DFT results

With r2SCAN+U, we obtain for PbMnO4 in Pbcn (remark: the magnetic order is undecided) a maximum on-site magnetic moment of 2.56 μ_B, a saturation magnetic polarisation Js of 0.51 T and a min(E_non-FM) − EFM of -1 meV per magnetic atom.
With r2SCAN+U+rVV10, we obtain for CuSiO3 in Pmma, no. 51 a maximum on-site magnetic moment of 0.74 μ_B, a saturation magnetic polarisation Js of 0.00 T and a min(E_non-FM) − EFM of -2 meV per magnetic atom.
Calculations on Sc12Co2OsSnSi2 in Immm, no. 71 with r2SCAN (remark: the magnetic order is undecided) yield a maximum on-site magnetic moment of 0.16 μ_B, a saturation magnetic polarisation Js of 0.00 T, a magnitude of the spin polarisation of the Fermi-level density of states of 0.00 % and a min(E_non-FM) − EFM of -1 meV per magnetic atom.
With r2SCAN, we obtain for PrNi7 in C2/m (remark: 4f moments left out) a maximum on-site magnetic moment of 0.79 μ_B, a saturation magnetic polarisation Js of 0.37 T, a magnitude of the spin polarisation of the Fermi-level density of states of 61 % and a min(E_non-FM) − EFM of 23 meV per magnetic atom.
Calculations on TaNiGa in Cmcm, no. 63 with r2SCAN yield a maximum on-site magnetic moment of 0.45 μ_B, a saturation magnetic polarisation Js of 0.24 T, a magnitude of the spin polarisation of the Fermi-level density of states of 30 % and a min(E_non-FM) − EFM of 5 meV per magnetic atom.
Calculations on RuTa4Te4 in Ibam, no. 72 with r2SCAN (remark: the magnetic order is undecided) yield a maximum on-site magnetic moment of 0.27 μ_B, a saturation magnetic polarisation Js of 0.02 T, a magnitude of the spin polarisation of the Fermi-level density of states of 19 % and a min(E_non-FM) − EFM of 0.0 meV per magnetic atom.
With r2SCAN+rVV10, we obtain for BiFeS3 in Pcca, no. 54 a maximum on-site magnetic moment of 3.42 μ_B, a saturation magnetic polarisation Js of 0.00 T and a min(E_non-FM) − EFM of -295 meV per magnetic atom.
With r2SCAN+U, we obtain for CaMn2(P2O7)2 in P1, no. 1 a maximum on-site magnetic moment of 3.35 μ_B, a saturation magnetic polarisation Js of 0.00 T and a min(E_non-FM) − EFM of -1 meV per magnetic atom.